First-principles data

gaseous TiF4(OH2), name: aquatetrafluorotitanium; B2GP-PLYP-D3(BJ)//ωB97X-D3(BJ) (remark: not checked against measurements); IE_v: 13.99 eV; vertical electron affinity EA_v: 0.28 eV; adiabatic electron affinity (anion is a weakly bound complex of fragments): 1.64 eV; VDE of the anion (dissociated into weakly bound fragments): 3.14 eV